First-principles data

optB88-vdW gives C6H6IP [No. 11] (ε = -2.4% along [010], all other strain components zero) a calculated band gap of 2.37 eV.
r²SCAN gives Ag3Al5 [No. 8] ((001)-plane biaxial strain: -2%) a density of states within about 0.2 eV of the Fermi level of 0.232 states/eV per atom, an energy relative to the unstrained cell of 7.596 meV/atom and a mean in-plane stress, positive in tension of -4.014 GPa.